First-principles data

rev-vdW-DF2 gives a 4-atom Ni cluster on Si(111), with one CH3 on each top Si atom (lowest form found, unreacted with the surface) (remark: the same calculation in r2SCAN+rVV10 missed its lab check; an atom lies within the surface; may include a change of the surface itself; the lowest form lies wholly beneath the top layer; the flat form isn't level) an energy to detach one atom as an isolated adatom of 0.63 eV.
TASK predicts that a regular Si-Si bond with 2 added H in the interfacial region of Si<sub>4</sub>O<sub>5</sub>N<sub>2</sub> on Si(001) (0.1 Å into the amorphous Si4O5N2 from interface 2) (remark: one site in one model; shallow levels aren't counted) has a stable charge across the gap of Si of 0.00 e.
r2SCAN on HSE06 geometries gives B on Si's site next to F on O's site in HfSiO4 [I41/amd] (charge +1, spin 1/2, about Cs symmetry, nucleus: Hf with 8 O at 2.04 to 2.38 Å, 2.38 Å from the atom with the most spin) a net spin on the atom (in its Voronoi cell) of -0.007 electrons.
rev-vdW-DF2 gives CHOH adsorbed on Ru(10-15) precovered with 1.2 dmbd per nm² (1.69 nm² cell, dmbd: 2,3-dimethylbutadiene) (remark: this method missed its lab check on clean surfaces) a formation energy (against CH4(g), H2O(g) and H2(g)) of 0.74 eV.